1. ZrCuAg (#129): r2SCAN meta-GGA ρ(300 K) 29.0 micro-ohm cm
2. K3RbBeSb2 (R3m): r2SCAN meta-GGA static εr 7.7